Computed values

| Compound | Symmetry | Functional | Result |
|---|---|---|---|
| C3H8CaNO7P | P21 | HSE06 | computed least direct gap 6.83 eV; computed band gap with spin-orbit coupling 6.74 eV |
| RbUSe2 | P63/mmc, hexagonal | HSE06 | computed least direct gap 0.75 eV |